Computed values

gaseous TiCpCl2⁺, singlet, cation of: dichloro(cyclopentadienyl)titanium / ωB97X-D3(BJ) / shortest central atom–ligand distance d(Ti–C) 2.274 Å / max. central atom-ligand distance d(Ti-C) 2.307 Å / Ti–Cl distance (center to ligand) 2.144 Å / Cl–Ti–Cl angle 116 deg / chlorine–titanium–cyclopentadienyl angle 122 deg